Computed values

Formula	System	Method	Remark	Result
SiO2 on (001) silicon (model 2)	Si dangling bond (backed by three Si, a model of the Pb1 centre) (charge +1; 1.4 Å into the Si from the interface; nearest its centre are Si at 0.0 Å, Si at 2.3 Å and Si at 2.3 Å) in a stack	PBEsol on HSE06 geometries	atoms' shifts narrowly missed their lab check; one small model of the interface	initial-state Si 2p binding-energy shift caused by the defect (one atom 3.4 Å from the defect's centre) 0.53 eV; initial-state O 1s binding-energy shift caused by the defect (one atom 3.5 Å from the defect's centre, the lower in value of 2 sorts there) 0.25 eV; initial-state O 1s binding-energy shift caused by the defect (one atom 3.5 Å from the defect's centre, the higher in value of 2 sorts there) 0.44 eV; initial-state Si 2p binding-energy shift caused by the defect (one atom 3.8 Å from the defect's centre) 0.36 eV; initial-state O 1s binding-energy shift caused by the defect (one atom 3.9 Å from the defect's centre) 0.26 eV; initial-state Si 2p binding-energy shift caused by the defect (mean over 3 atoms 3.9 Å from the defect's centre) 0.32 eV
4H-SiC slab with SiO2-covered polar surfaces	O dangling bond (backed by one Si) (charge -1; 3.4 Å into the amorphous SiO2 from the interface at the Si face (0001) of 4H-SiC; nearest its centre are O at 0.0 Å, Si at 1.5 Å and O at 2.7 Å) in a stack	PBEsol on HSE06 geometries	atoms' shifts narrowly missed their lab check; one small model of the interface	initial-state Si 2p binding-energy shift caused by the defect (one atom 3.7 Å from the defect's centre) -0.63 eV; initial-state O 1s binding-energy shift caused by the defect (one atom 3.7 Å from the defect's centre) -0.54 eV; initial-state O 1s binding-energy shift caused by the defect (one atom 3.8 Å from the defect's centre) -0.75 eV
HfO2/SiO2/Si(001) structure with nitridation of the SiO2 layer	Si dangling bond (backed by three Si) (charge -1; 0.2 Å into the Si from the Si/SiO2 interface at the channel's lower face; nearest its centre are Si at 0.0 Å, Si at 2.4 Å and Si at 2.4 Å) in a stack	PBEsol on HSE06 geometries	atoms' shifts narrowly missed their lab check; one small model of the interface	initial-state Si 2p binding-energy shift caused by the defect (mean over 2 atoms 3.7 Å from the defect's centre) -0.35 eV; initial-state O 1s binding-energy shift caused by the defect (one atom 3.8 Å from the defect's centre) -0.11 eV; initial-state Si 2p binding-energy shift caused by the defect (one atom 3.8 Å from the defect's centre) -0.34 eV; initial-state Si 2p binding-energy shift caused by the defect (mean over 3 atoms 3.9 Å from the defect's centre) -0.32 eV; initial-state O 1s binding-energy shift caused by the defect (one atom 4.0 Å from the defect's centre) -0.30 eV